Simulation summary

When K4CdP2 (R-3m) (+1% uniaxial strain along [0001]) is calculated with DFT (LDA) (remark: doubtful), the static relative permittivity is 8.2.
We ran DFT-PBE on Al₂YLuO₆ (P-3m1) (on the lattice of TiYAl2O6) and found that its average nearest-neighbor distance is 1.921 Å and its mean distance d_avg of the 6 nearest atoms from the Lu site is 2.178 Å.